Calculated properties

At the PBE+rVV10L level, a sheet of WReSe4 (space group Cm) (3 layers) shows a DOS near E_F (about ±0.2 eV) of 0.382 states/eV per atom.
According to PBE+D3(BJ), an atomically thin sheet of In₆SSe₅ (space group #8) (2L) has a cleavage energy of 0.30 J m-2.
According to DFT (PBE), a (11-20)-oriented surface of Ga₂PSb (space group #160) (slab thickness = 8.3 Å) has an ionisation energy of 4.86 eV.
At the HSE06@PBE level, a (010)-oriented surface of Ge₃Si₂Sn (space group #44) (6.1 Å thick hydrogen-passivated film) shows a calculated energy band gap of 1.56 eV.